1. EuN2Sn in P3m1, (0001) plane strained biaxially by -0.8%: GGA-PBE (remark: doubtful) spin polarization around the Fermi energy 89.48 %
2. Co6Ga2Mn3Sn in P-3m1, fixed Mn3Co6Ga2Ge cell: LDA (remark: doubtful: the average over energy may be far from the value at the Fermi level itself, and can even change the other way) spin polarization around the Fermi energy 50.64 %